Compound, Case, Theory, Remark, Result
H interstitial in 10:1:1 (In:Ga:Zn) amorphous In-Ga-Zn oxide, model 4 (177 atoms/cell), HSE06, a learned potential made the glass; not checked against measurements; the RPA puts such levels lower in energy, "(+1/-1) transition level below the conduction band minimum (most stable site for each charge state, hydride only for charge -1) -1.15 eV; CTL (+1/-1) depth from the CBM, most stable site at each charge -0.94 eV"
"fluorine incorporated in place of oxygen in an amorphous oxide of In, Ga and Zn in the atomic ratio 1:4:1", "at the position of a host O atom formerly bound to Ga (1.90 Å), Ga (1.90 Å) and Ga (1.92 Å)", DD-PBE0, a learned potential made the glass; not checked against measurements; one site in one model; may include the glass's own relaxation; includes a lasting rearrangement of the glass, (+/-) defect level below the bottom of the conduction band 0.29 eV
interstitial oxygen in amorphous indium zinc oxide (In:Zn = 2:1), "at a site where it rests at charge 0 as a peroxide ion, with O bonded to In at 2.26 Å, In at 2.31 Å, In at 2.34 Å, and O bonded to In at 2.22 Å, In at 2.33 Å, Zn at 2.47 Å", HISS, "a learned potential made the glass; not checked against measurements, and a related check on crystals missed; one site in one model", (0/2-) defect level below the bottom of the conduction band 1.07 eV; (0/2-) defect level above the top of the valence band 1.79 eV
an interstitial O2 molecule in amorphous Ga-Zn oxide (Ga:Zn = 1:1), "at a site beside a void where it rests at charge 0 as a triplet O2 molecule, with O bonded to no metal, and O bonded to Zn at 2.39 Å", r2SCAN, "a learned potential made the glass; not checked against measurements, and a related check on crystals missed; one site in one model", (0/2-) defect level below the bottom of the conduction band 0.83 eV; (0/-) defect level below the bottom of the conduction band 0.75 eV; (-/2-) defect level below the bottom of the conduction band 0.90 eV
"interstitial O in loosely packed, low-density amorphous InGaZnO₄ (5.24 g/cm³)", "site that at defect charge 0 hosts a peroxo group, with two O–In bonds of 2.15 and 2.43 Å from one O and two of 2.15 and 2.23 Å from the other", DD-PBE0, "a learned potential made the glass; not checked against measurements, and a related check on crystals missed; a single hole may be bound too weakly; one site in one model; includes a lasting rearrangement of the glass", (0/-) defect level below the bottom of the conduction band 1.07 eV; (-/2-) defect level below the bottom of the conduction band 2.08 eV; acceptor ionization energy (0/-) 2.77 eV; (-/2-) defect level above the top of the valence band 1.76 eV
"chlorine incorporated in place of oxygen in an amorphous oxide of In, Ga and Zn in the atomic ratio 2:3:1", "O site with initial bond lengths O–Ga = 1.88 and 2.02 Å, O–Zn = 2.12 Å, O–In = 2.22 Å", r2SCAN, a learned potential made the glass; not checked against measurements; one site in one model; in a larger cell the conduction band may take its electrons, (+/-) defect level below the bottom of the conduction band -0.73 eV
"nitrogen incorporated in place of oxygen in an amorphous oxide of In, Ga and Zn in the atomic ratio 3:2:1", "fourfold-coordinated O site, originally 1.88 Å from Ga, 1.98 Å from Zn, 2.36 and 2.58 Å from two In", HSE06 (relaxed in HSE06), "a learned potential made the glass; not checked against measurements, and a related check on crystals missed; one site in one model", (0/-) defect level below the bottom of the conduction band 1.14 eV; acceptor ionization energy (0/-) 1.36 eV
Cl_O in amorphous In-Zn oxide (In:Zn = 5:1), "at an O site originally bonded to Zn at 2.04 Å, In at 2.27 Å, In at 2.32 Å, In at 2.43 Å, In at 2.53 Å", HSE06, a learned potential made the glass; not checked against measurements; one site in one model, (+/-) defect level below the bottom of the conduction band -1.15 eV
peroxide defect (q = +2) formed by hole self-trapping in amorphous In-Zn oxide with In:Zn = 1:5, "on atoms within a few Å of an O site at the VBM, initial O–Zn bond lengths 1.94, 1.99, 2.03 and 2.06 Å", HSE06, "a learned potential made the glass; not checked against measurements, and a related check on crystals missed; one site in one model; includes a lasting rearrangement of the glass", (2+/0) defect level below the bottom of the conduction band 1.61 eV; (2+/0) defect level above the top of the valence band 0.57 eV
O interstitial in 3:1:2 (In:Ga:Zn) amorphous In-Ga-Zn oxide, "at a site where it rests at charge 0 as a peroxide ion, with O bonded to Zn at 2.02 Å, and O bonded to Zn at 1.93 Å, Ga at 1.98 Å, In at 2.39 Å", HISS, "a learned potential made the glass; not checked against measurements, and a related check on crystals missed; one site in one model", (0/2-) defect level below the bottom of the conduction band 1.26 eV; (0/2-) defect level above the top of the valence band 1.83 eV
interstitial oxygen in amorphous indium gallium oxide (In:Ga = 3:1), "site forming a peroxide in charge state 0, one O bonded to Ga (2.07 Å) and two In (2.25 and 2.61 Å), the other to two In (2.05 and 2.19 Å)", r2SCAN, "a learned potential made the glass; not checked against measurements, and a related check on crystals missed; the RPA puts such levels lower in energy; one site in one model", (0/2-) defect level below the bottom of the conduction band 0.34 eV
V_O in amorphous Ga-Zn-O (Ga:Zn = 1:5 at. ratio), model 3 (150 atoms/cell), DD-PBE0, a learned potential made the glass; not checked against measurements, "CTL (+2/0) depth from the CBM, most stable site at each charge 0.74 eV"
N on O's site in amorphous In-Zn oxide (In:Zn = 1:2), "at an O site originally bonded to Zn at 2.02 Å, Zn at 2.04 Å, In at 2.09 Å, In at 2.16 Å", HSE06 (relaxed in HSE06), "a learned potential made the glass; not checked against measurements, and a related check on crystals missed; one site in one model", donor ionization energy (+/0) 0.36 eV; (0/-) defect level below the bottom of the conduction band 0.54 eV; (+/-) defect level above the top of the valence band 1.68 eV; (+/0) defect level above the top of the valence band 1.77 eV; acceptor ionization energy (0/-) 1.59 eV
interstitial H in amorphous In-Ga oxide (In:Ga = 2:1), 180-atom sample no. 1, HISS, a learned potential made the glass; not checked against measurements, "(+1/-1) transition level below the conduction band minimum (most stable site for each charge state, hydride only for charge -1) -0.82 eV; CTL (+1/-1) depth from the CBM, most stable site at each charge -0.44 eV"
N on O's site in amorphous In-Ga-Zn oxide (In:Ga:Zn = 1:1:2), "at an O site originally bonded to Ga at 1.79 Å, Ga at 1.85 Å, Zn at 1.94 Å", HISS, "a learned potential made the glass; not checked against measurements, and a related check on crystals missed; one site in one model", (+/-) defect level below the bottom of the conduction band 1.26 eV; (+/-) defect level above the top of the valence band 2.16 eV
oxygen vacancy in 1:3:2 amorphous In-Ga-Zn oxide (In:Ga:Zn cation ratio), "site-averaged (6 sites), O site coordinated by 2 Ga + 1 Zn", HSE06, a learned potential made the glass; not checked against measurements; the RPA puts such levels lower in energy, "(2+/0) defect level below the bottom of the conduction band 0.56 eV; depth of the +2/0 charge-transition level below the conduction-band minimum, same site for both charge states 0.76 eV"
interstitial oxygen in amorphous gallium zinc oxide (Ga:Zn = 2:1), "site that at defect charge 0 hosts a peroxo group, with two O–Ga bonds of 2.06 and 2.22 Å from one O and two of 1.95 and 2.08 Å from the other", HSE06 (relaxed in HSE06), "a learned potential made the glass; not checked against measurements, and a related check on crystals missed; one site in one model", (0/-) defect level below the bottom of the conduction band 1.32 eV; (-/2-) defect level below the bottom of the conduction band 1.54 eV; (0/2-) defect level above the top of the valence band 1.40 eV; acceptor ionization energy (0/-) 1.51 eV; (-/2-) defect level above the top of the valence band 1.29 eV
N on O's site in amorphous In-Ga-Zn oxide (In:Ga:Zn = 2:2:1), "at an O site originally bonded to In at 2.05 Å, In at 2.07 Å, In at 2.14 Å", r2SCAN, "a learned potential made the glass; not checked against measurements, and a related check on crystals missed; the RPA puts such levels lower in energy; one site in one model", (+/-) defect level below the bottom of the conduction band 0.56 eV
V_O in amorphous In-Ga-O (In:Ga = 1:2 at. ratio), model 6 (180 atoms/cell), HSE06 (relaxed in HSE06), a learned potential made the glass; not checked against measurements; the RPA puts such levels lower in energy, "CTL (+2/0) depth from the CBM, most stable site at each charge -0.01 eV"
Cl_O in amorphous In-Ga oxide (In:Ga = 1:5), "at the position of a host O atom formerly bound to Ga (1.83 Å), Ga (1.95 Å) and Ga (1.95 Å)", HISS, a learned potential made the glass; not checked against measurements; one site in one model, (+/-) defect level below the bottom of the conduction band -0.18 eV
F on O's site in amorphous In-Ga oxide (In:Ga = 1:1), "at an O site originally bonded to Ga at 1.83 Å, In at 2.11 Å, In at 2.16 Å", r2SCAN, a learned potential made the glass; not checked against measurements; one site in one model; includes a lasting rearrangement of the glass, (+/-) defect level below the bottom of the conduction band -0.69 eV
peroxide defect formed by hole self-trapping (charge state +2) in amorphous In-Ga-Zn-O (In:Ga:Zn = 2:1:1), avg. of sites at the VB top, HSE06, "a learned potential made the glass; not checked against measurements, and a related check on crystals missed", (2+/0) defect level below the bottom of the conduction band 1.38 eV; (2+/0) defect level above the top of the valence band 0.93 eV
O interstitial in 1:3:6 (In:Ga:Zn) amorphous In-Ga-Zn oxide, "at a site where it rests at charge 0 as a peroxide ion, with O bonded to Zn at 1.97 Å, In at 2.19 Å, and O bonded to Ga at 1.86 Å, Zn at 2.13 Å, Zn at 2.23 Å", HSE06 (relaxed in HSE06), "a learned potential made the glass; not checked against measurements, and a related check on crystals missed; the RPA puts such levels lower in energy; one site in one model", (0/2-) defect level below the bottom of the conduction band 1.27 eV
an interstitial O2 molecule in amorphous In-Ga-Zn oxide (In:Ga:Zn = 3:1:1), "at a site beside a void where it rests at charge 0 as a triplet O2 molecule, with O bonded to no metal, and O bonded to no metal", DD-PBE0, "a learned potential made the glass; not checked against measurements, and a related check on crystals missed; one site in one model; includes a lasting rearrangement of the glass", (0/2-) defect level below the bottom of the conduction band 0.45 eV; (0/-) defect level below the bottom of the conduction band 0.62 eV; (-/2-) defect level below the bottom of the conduction band 0.28 eV